Computed values

Within r²SCAN-L, Mg₄LaCd (P4/mmm, No. 123) is found to have a heat of formation of -0.1 eV per atom.
Within LDA, TaNiSi (P6̄m2, No. 187) is found to have a heat of formation of -0.6 eV per atom.
BaSrInAsO6 (F-43m) was studied in LDA, where its heat of formation equals -2.4 eV per atom.
CuGa₂Te₄ (P4̄2m, No. 111) was studied in LAK (remark: doubtful: it includes the strain energy of another functional's geometry), where its heat of formation equals -0.3 eV per atom.
CaPdP2O6 (R3) was studied in LDA (remark: doubtful: it includes the strain energy of another functional's geometry), where its heat of formation equals -2.1 eV per atom.
Within AM05, Ca₆Mg₂Cu₃Ag (I4mm, No. 107) (remark: doubtful: it includes the strain energy of another functional's geometry) is found to have a heat of formation of 0.0 eV per atom.
half-Heusler ScPtSb was studied in TM, where its heat of formation equals -1.1 eV per atom.
Within r2SCAN, Pd₂Te (P6₃/mmc, No. 194) is found to have a heat of formation of -0.3 eV per atom.
Within TM, Nb₄RuAlN₂ (P6̄m2, No. 187) (remark: doubtful: it includes the strain energy of another functional's geometry) is found to have a heat of formation of -0.7 eV per atom.
Hf₂ZrS₃Te₃ (P3m1, No. 156) was studied in HSE06 (remark: doubtful: it includes the strain energy of another functional's geometry), where its heat of formation equals -1.4 eV per atom.
Within LDA, cubic BN is found to have a heat of formation of -1.6 eV per atom. As measured, BN (F-43m) has a formation enthalpy of -266.1 kJ/mol, or -1.379 eV/atom (cubic (c-BN), 298 K).
Within BEEF-vdW, Al4AsSb3 (P3m1) is found to have a heat of formation of -0.2 eV per atom.
Within MACE-MPA-0 (machine-learned potential), InLaCuGa₂ (I4̄m2, No. 119) is found to have a heat of formation of -0.5 eV per atom.
Within r2SCAN, Zr₄CN (I4̄m2, No. 119) is found to have a heat of formation of -1.1 eV per atom.
WVSi2 (P4mm) was studied in r2SCAN, where its heat of formation equals -0.3 eV per atom.
Within r²SCAN+D3(BJ)-ATM, RbAlBrCl₅ (P1, No. 1) (remark: doubtful: it includes the strain energy of another functional's geometry) is found to have a heat of formation of -1.6 eV per atom.
Within SCAN+rVV10, ZnSb2Te (R3m) is found to have a heat of formation of -0.1 eV per atom.
ZrTaW2Si2 (Fmm2) was studied in AM05 (remark: doubtful: it includes the strain energy of another functional's geometry), where its heat of formation equals -0.4 eV per atom.
Ba2Cu2HfS5 (C2/m) was studied in r2SCAN, where its heat of formation equals -1.7 eV per atom.
Within SG4, K₂CuI (Cmcm, No. 63) is found to have a heat of formation of -0.5 eV per atom.
Within MS0, Sr₂IrAgC (P4/mmm, No. 123) (remark: doubtful: it includes the strain energy of another functional's geometry) is found to have a heat of formation of -0.1 eV per atom.
Ca2RhAuN (P4/mmm) was studied in r²SCAN+D3(BJ)-ATM, where its heat of formation equals -0.8 eV per atom.
TaNb₃CN (Cm, No. 8) was studied in PET-OMat-S (machine-learned potential), where its heat of formation equals -0.6 eV per atom.
Within LDA, D022 TiAl3 (I4/mmm) is found to have a heat of formation of -0.4 eV per atom. As measured, TiAl3 (I4/mmm) has a formation enthalpy of -0.3687 eV/atom (γ).